Q: What does r2SCAN+rVV10 give for Mg3SbI3 (Pm-3m)?
A: The conduction-band density of states effective mass is 0.35 m₀, the electron effective mass in the lightest direction is 0.23 m₀, the effective electron mass mn* in the direction of largest mass is 0.23 m₀, the CB to CB+1 separation ΔE at the CBM k-point is 0.00 eV, the density of states effective mass of holes mdh is 1.24 m₀ and the smallest principal effective mass of holes is 0.58 m₀.

Q: What does r2SCAN+rVV10 give for CaIn2Te4 (I-42m)?
A: The conduction-band density of states effective mass is 0.17 m₀, the electron effective mass in the lightest direction is 0.17 m₀, the effective electron mass mn* in the direction of largest mass is 0.21 m₀, the CB to CB+1 separation ΔE at the CBM k-point is 1.25 eV, the density of states effective mass of holes mdh is 5.27 m₀ and the smallest principal effective mass of holes is 1.10 m₀.

Task: estimate the r2SCAN+rVV10 result for galena (PbS) (Fm-3m).
Answer: conduction-band density of states effective mass 0.45 m₀, electron effective mass in the lightest direction 0.19 m₀, effective electron mass mn* in the direction of largest mass 0.19 m₀, CB to CB+1 separation ΔE at the CBM k-point 1.58 eV, density of states effective mass of holes mdh 0.39 m₀ and smallest principal effective mass of holes 0.16 m₀
In experiments on PbS (Fm-3m), the electron mass is 0.1 m_e and the hole mass is 0.1 m_e (halite, density-of-states).

Task: estimate the r²SCAN result for Hg4SiO4 (I41/a).
Answer: conduction-band density of states effective mass 0.37 m₀, electron effective mass in the lightest direction 0.33 m₀, effective electron mass mn* in the direction of largest mass 0.52 m₀, CB to CB+1 separation ΔE at the CBM k-point 1.13 eV, density of states effective mass of holes mdh 4.85 m₀ and smallest principal effective mass of holes 1.41 m₀

Q: What does r²SCAN give for Li2Ge2O5 (Ccc2)?
A: The conduction-band density of states effective mass is 0.52 m₀, the electron effective mass in the lightest direction is 0.49 m₀, the effective electron mass mn* in the direction of largest mass is 0.55 m₀, the CB to CB+1 separation ΔE at the CBM k-point is 2.30 eV, the density of states effective mass of holes mdh is 5.22 m₀ and the smallest principal effective mass of holes is 2.38 m₀.

Task: estimate the r²SCAN result for CaIn2P2 (P-3m1).
Answer: conduction-band density of states effective mass 0.85 m₀, electron effective mass in the lightest direction 0.31 m₀, effective electron mass mn* in the direction of largest mass 0.36 m₀, CB to CB+1 separation ΔE at the CBM k-point 1.27 eV, density of states effective mass of holes mdh 0.69 m₀ and smallest principal effective mass of holes 0.10 m₀

Q: What does r2SCAN+rVV10 give for CdAgPS4 (I-4)?
A: The conduction-band density of states effective mass is 0.313 m₀, the electron effective mass in the lightest direction is 0.285 m₀, the effective electron mass mn* in the direction of largest mass is 0.416 m₀, the minimum vertical separation between the two lowest conduction bands near the CBM is 1.17 eV, the density of states effective mass of holes mdh is 1.642 m₀ and the smallest principal effective mass of holes is 0.752 m₀.

Task: estimate the r²SCAN result for SnI2 (tin iodide) (Pmmn).
Answer: conduction-band density of states effective mass 1.56 m₀, electron effective mass in the lightest direction 0.08 m₀, effective electron mass mn* in the direction of largest mass 6.18 m₀, CB to CB+1 separation ΔE at the CBM k-point 0.00 eV, density of states effective mass of holes mdh 1.37 m₀ and smallest principal effective mass of holes 0.22 m₀

Q: What does r2SCAN+rVV10 give for Zn7O6Cl2 (P-4m2)?
A: The conduction-band density of states effective mass is 0.32 m₀, the electron effective mass in the lightest direction is 0.28 m₀, the effective electron mass mn* in the direction of largest mass is 0.52 m₀, the CB to CB+1 separation ΔE at the CBM k-point is 1.06 eV, the density of states effective mass of holes mdh is 6.52 m₀ and the smallest principal effective mass of holes is 1.10 m₀.

Task: estimate the r2SCAN+rVV10 result for CsSb2I7 (Fmm2).
Answer: conduction-band density of states effective mass 0.40 m₀, electron effective mass in the lightest direction 0.14 m₀, effective electron mass mn* in the direction of largest mass 2.81 m₀, CB to CB+1 separation ΔE at the CBM k-point 0.22 eV, density of states effective mass of holes mdh 0.55 m₀ and smallest principal effective mass of holes 0.28 m₀

Task: estimate the r2SCAN+rVV10 result for TlInCl2 (thallium indium chloride) (Amm2).
Answer: conduction-band density of states effective mass 0.71 m₀, electron effective mass in the lightest direction 0.34 m₀, effective electron mass mn* in the direction of largest mass 0.43 m₀, CB to CB+1 separation ΔE at the CBM k-point 1.29 eV, density of states effective mass of holes mdh 0.96 m₀ and smallest principal effective mass of holes 0.25 m₀

Q: What does r²SCAN give for Li6HfTi2N6 (P-3)?
A: The conduction-band density of states effective mass is 3.76 m₀, the electron effective mass in the lightest direction is 0.73 m₀, the effective electron mass mn* in the direction of largest mass is 6.98 m₀, the CB to CB+1 separation ΔE at the CBM k-point is 0.84 eV, the density of states effective mass of holes mdh is 1.71 m₀ and the smallest principal effective mass of holes is 0.50 m₀.